Within PET-MAD-S 1.6 (machine-learned potential), GeSi3C3Sn (space group No. 25) (-3% uniaxial strain along [100]) is found to have a ΔE vs. the undeformed cell of 10.72 meV atom⁻¹ and a σ (uniaxial, tension positive) of -8.839 GPa.
PbHfO3 (lead hafnium oxide) (space group No. 87) (+3% biaxial strain in the (001) plane, other dimensions held) was studied in MACE-MPA-0 (machine-learned potential), where its ΔE vs. the undeformed cell equals 7.296 meV atom⁻¹ and its average in-plane stress (tensile positive) equals 1.917 GPa.
Pb3Cd3S2Se4 (space group P4mm) (+1.6% biaxial strain in the (110) plane) was studied in rev-vdW-DF2, where its ΔE vs. the undeformed cell equals 5.058 meV atom⁻¹ and its average in-plane stress (tensile positive) equals 1.843 GPa.
Within GFN1-xTB (tight binding), Ti7NbN8 (space group No. 12) (+2% uniaxial strain along [100]) is found to have a ΔE vs. the undeformed cell of 3.262 meV atom⁻¹ and a σ (uniaxial, tension positive) of 5.700 GPa.
Within EAM (force field), PtPd4 (space group No. 166) (-1% uniaxial strain along [0001]) is found to have a ΔE vs. the undeformed cell of 1.047 meV atom⁻¹ and a σ (uniaxial, tension positive) of -2.248 GPa.
Within PET-OMAD-S (machine-learned potential), Hf3Ti2N5 (space group No. 166) (-0.75% biaxial strain in the (0001) plane) is found to have a ΔE vs. the undeformed cell of 1.444 meV atom⁻¹ and an average in-plane stress (tensile positive) of -2.965 GPa.
indium monoantimonide-I (-1% uniaxial strain along [110]) was studied in GGA-PBE, where its ΔE vs. the undeformed cell equals 0.534 meV atom⁻¹ and its σ (uniaxial, tension positive) equals -0.497 GPa.
B20 CoSi (space group P213) (+2% uniaxial strain along [001]) was studied in GGA-PBE, where its ΔE vs. the undeformed cell equals 3.532 meV atom⁻¹ and its σ (uniaxial, tension positive) equals 5.171 GPa.
CdSnSiGeO7 (space group No. 1) (-1.2% uniaxial strain along [010]) was studied in GGA-PBEsol, where its ΔE vs. the undeformed cell equals 0.725 meV atom⁻¹ and its σ (uniaxial, tension positive) equals -1.443 GPa.
Mg2ZnO3 (space group P-3m1) (-1% biaxial strain in the (0001) plane) was studied in DFT-LDA, where its ΔE vs. the undeformed cell equals 2.416 meV atom⁻¹ and its average in-plane stress (tensile positive) equals -4.171 GPa.
Within DFT-LDA, Ge3Si (space group No. 187) (+1% uniaxial strain along [0001]) is found to have a ΔE vs. the undeformed cell of 1.153 meV atom⁻¹ and a σ (uniaxial, tension positive) of 1.736 GPa.
Within PET-OMat-S (machine-learned potential), a 2D slab of WMoSe4 (+0.8% biaxial strain in its plane) is found to have a ΔE vs. the undeformed cell of 1.614 meV atom⁻¹ and an avg. in-plane σ_2D (tension > 0) of 1.001 N/m.
Within PET-OMAD-S (machine-learned potential), Hf2TiNb3N6 (space group P3m1) (+3% uniaxial strain along [11-20], other dimensions held) is found to have a ΔE vs. the undeformed cell of 12.17 meV atom⁻¹ and a σ (uniaxial, tension positive) of 11.63 GPa.
Mo2CoNiP2 (space group No. 189) (+0.5% biaxial strain in the (0001) plane) was studied in MACE-MPA-0 (machine-learned potential), where its ΔE vs. the undeformed cell equals 0.613 meV atom⁻¹ and its average in-plane stress (tensile positive) equals 1.639 GPa.
Ni4GeSi3 (space group No. 6) (+0.5% uniaxial strain along [100]) was studied in GFN1-xTB (tight binding) (remark: doubtful: it relaxed to a cell whose proportions differ from the given one's by over 8%), where its ΔE vs. the undeformed cell equals 0.060 meV atom⁻¹ and its σ (uniaxial, tension positive) equals 0.367 GPa.
Co2GeS2Se (space group No. 4) (-2.4% biaxial strain in the (010) plane) was studied in PET-OMat-S (machine-learned potential), where its ΔE vs. the undeformed cell equals 18.27 meV atom⁻¹ and its average in-plane stress (tensile positive) equals -8.770 GPa.
Within PBE+D3(BJ), CuPt-ordered GaAlAs2 (space group R3m) (+2% biaxial strain in the (0001) plane) is found to have a ΔE vs. the undeformed cell of 8.458 meV atom⁻¹ and an average in-plane stress (tensile positive) of 2.914 GPa.
SnSi4 (space group R-3m) (+2.4% biaxial strain in the (10-10) plane, other dimensions held) was studied in GGA-PBE, where its ΔE vs. the undeformed cell equals 14.30 meV atom⁻¹ and its average in-plane stress (tensile positive) equals 3.895 GPa.
Ti5Co11 (space group No. 99) (+1.6% biaxial strain in the (100) plane, other dimensions held) was studied in MEAM (force field), where its ΔE vs. the undeformed cell equals 7.214 meV atom⁻¹ and its average in-plane stress (tensile positive) equals 5.816 GPa.
Within PET-MAD-S 1.6+D3(BJ) (machine-learned potential), In6TeSe2S3 (space group No. 8) (-3.6% uniaxial strain along [100], other dimensions held) is found to have a ΔE vs. the undeformed cell of 8.659 meV atom⁻¹ and a σ (uniaxial, tension positive) of -2.745 GPa.
Ti3TaCo12 (space group No. 166) (-1.2% biaxial strain in the (0001) plane) was studied in MACE-MPA-0 (machine-learned potential), where its ΔE vs. the undeformed cell equals 4.607 meV atom⁻¹ and its average in-plane stress (tensile positive) equals -5.314 GPa.
Within GGA-PBEsol, AgAlSeS (space group I212121) (-1% biaxial strain in the (001) plane) is found to have a ΔE vs. the undeformed cell of 0.918 meV atom⁻¹ and an average in-plane stress (tensile positive) of -0.615 GPa.
SnTe2 (tin ditelluride) (space group No. 227) (-3% biaxial strain in the (001) plane) was studied in AM05 (remark: doubtful: it includes the strain energy of another functional's geometry), where its ΔE vs. the undeformed cell equals 11.88 meV atom⁻¹.
Within DFT-LDA, YGe2SbTe5 (space group No. 156) (+2.4% uniaxial strain along [0001], other dimensions held) is found to have a ΔE vs. the undeformed cell of 3.389 meV atom⁻¹ and a σ (uniaxial, tension positive) of 1.653 GPa.
Within PET-MAD-S 1.6 (machine-learned potential), Heusler LaAg2In (+3% biaxial strain in the (110) plane) is found to have a ΔE vs. the undeformed cell of 6.894 meV atom⁻¹ and an average in-plane stress (tensile positive) of 1.616 GPa.
Sr2ScTaO6 (space group No. 15) (+1.5% biaxial strain in the (001) plane) was studied in r²SCAN+D3(BJ), where its ΔE vs. the undeformed cell equals 5.581 meV atom⁻¹ and its average in-plane stress (tensile positive) equals 4.819 GPa.
A sheet of WMoTe4 (-1.5% biaxial strain in its plane) was studied in SevenNet-l3i5 (machine-learned potential), where its ΔE vs. the undeformed cell equals 4.433 meV atom⁻¹ and its avg. in-plane σ_2D (tension > 0) equals -1.348 N/m.
A sheet of TaSSe (+2% biaxial strain in its plane) was studied in SevenNet-0 (machine-learned potential), where its ΔE vs. the undeformed cell equals 7.974 meV atom⁻¹ and its avg. in-plane σ_2D (tension > 0) equals 1.869 N/m.
A 2D slab of WMo3SSe7 (-2% biaxial strain in its plane) was studied in SevenNet-0 (machine-learned potential), where its ΔE vs. the undeformed cell equals 11.09 meV atom⁻¹ and its avg. in-plane σ_2D (tension > 0) equals -2.941 N/m.
Within CHGNet 0.3.0 (machine-learned potential), Sc2O3 (space group R3m) (-1.2% uniaxial strain along [11-20]) is found to have a ΔE vs. the undeformed cell of 0.702 meV atom⁻¹ and a σ (uniaxial, tension positive) of -1.523 GPa.
zinc-blende boron monophosphide (space group No. 216) (-3% uniaxial strain along [110]) was studied in CHGNet 0.3.0 (machine-learned potential), where its ΔE vs. the undeformed cell equals 1.986 meV atom⁻¹ and its σ (uniaxial, tension positive) equals -1.901 GPa.
GeSi3 (space group No. 156) (+2.4% biaxial strain in the (0001) plane, other dimensions held) was studied in RPBE, where its ΔE vs. the undeformed cell equals 15.07 meV atom⁻¹ and its average in-plane stress (tensile positive) equals 4.407 GPa.